Calculated properties

r2SCAN+rVV10 gives the reaction O-Zr(NEtMe)3* → O-ZrH(NEtMe)2* + MeN=CHMe (β-hydride elimination; following O-H* + Zr(NEtMe)4 → O-Zr(NEtMe)3* + HNEtMe; the grafted Zr is bonded to one O and one OH of the surface) on (101)-oriented alpha-cristobalite SiO2 with a silanol number of 4.9 OH/nm2 (all single silanols) (A_cell = 1.63 nm²) (remark: not checked against measurements) a reaction energy ΔE with the products at infinite separation of 2.38 eV, a reaction energy to the infinitely separated products, at the most favorable site found of 2.12 eV, a ΔE_rxn to the adsorbed products, prior to product desorption of 1.29 eV and a desorption energy of the gaseous byproduct of 1.09 eV.
optB88-vdW//rev-vdW-DF2 predicts that the elementary step CH3CH2CH3* → CH3CH2CH2* + H* at the Si/Ti-terminated (0001) surface of Ti5Si3 (remark: not checked against measurements; the program warned about an electronic state) has an energy of reaction with all species adsorbed separately of -1.80 eV.
rev-vdW-DF2 gives CH3CH2CH2C(ads) → CH3CH2CHC(ads) + H(ads) on the Rh(100) surface (remark: not checked against measurements) an energy of reaction with all species adsorbed separately of 0.00 eV.
rev-vdW-DF2 predicts that the reaction of adsorbed Si3H8 with adsorbed fluorine to form adsorbed SiH3SiH2SiH2 and adsorbed HF on Si/Ti-terminated C54-TiSi2(131), with cell axes ordered a < b < c (remark: not checked against measurements; a bond is so stretched that an adsorbate may be little more than its pieces) has an energy of reaction with all species adsorbed separately of 0.82 eV.